amorphous Ga2O3 (a-Ga2O3), O atom (bonded to 3 Ga; 3.64 Å from the defect) (the higher in coupling of 2 such) at an O vacancy holding two H (charge +2; as one H on metal and a hydroxyl; the missing O was bonded to 3 Ga; nearest metals Ga at 1.9 Å, Ga at 2.3 Å, Ga at 2.5 Å, Ga at 2.7 Å and Ga at 2.9 Å) by LAK on r2SCAN geometries (remark: such values missed their lab check; a learned potential made the glass) => ¹⁷O quadrupolar coupling constant C_Q 5.23 MHz
bare p(2×2) buckled-dimer (100) surface of germanium modified by adding 1.6 bromine atoms per square nanometer, recoil ejection of Br from the surface, PKA: outermost Br with 1 Br–Ge bond to the surface, E_PKA = 3.845 eV, direction: outward normal, cell: 1.28 nm², temperature: 0 K, one trajectory by r2SCAN molecular dynamics => peak retarding force on the recoiling bromine atom 1.93 eV/Å, height gained by the bromine atom at the force maximum 0.51 angstrom, zenith angle of the direction of travel as the ejected Br clears the surface 18 °, lateral kinetic energy of the Br atom as it clears the surface 0.05 eV, Ek(slab) when the Br gets clear of the surface 0.15 eV, maximum atomic displacement in the slab as the Br atom clears the surface 0.60 angstrom